DFT results

Calculations on K3Co5S9 (Cm) with r2SCAN meta-GGA yield an E_f of -0.6 eV per atom.

Calculations on Cs₃Tl₂Cl₅ (Cmmm) with r2SCAN+rVV10 yield an E_f of -1.9 eV per atom.

With r2SCAN+U, we obtain for CrSiO3(OH) (Pm) an E_f of -2.3 eV per atom.

With GGA-PBE, we obtain for Ba₂CdAs₂ (Cmc2₁) an E_f of -1.0 eV per atom.

With r2SCAN+rVV10, we obtain for VMnNi₂Sb₂ (R3m) an E_f of -0.3 eV per atom.

Calculations on MgCoH3 (Pm-3m) with r2SCAN meta-GGA yield an E_f of -0.2 eV per atom.

Calculations on InSb (P4/mmm) with r2SCAN meta-GGA yield an E_f of -0.1 eV per atom. When InSb (F-43m) is measured, the formation enthalpy is -7.44 kcal/mol (298 K).

With GGA-PBE, we obtain for YBC3 (Pbam) an E_f of -0.2 eV per atom.

With r2SCAN+U, we obtain for Li₂VIO₇ (P1) an E_f of -1.5 eV per atom.

With r2SCAN+U, we obtain for CoBrCl (I212121) an E_f of -0.9 eV per atom.

Calculations on RbKZrF6 (R3) with r2SCAN meta-GGA yield an E_f of -3.6 eV per atom.

With GGA-PBE, we obtain for Cu₂TeS₃ (Cc) an E_f of -0.1 eV per atom.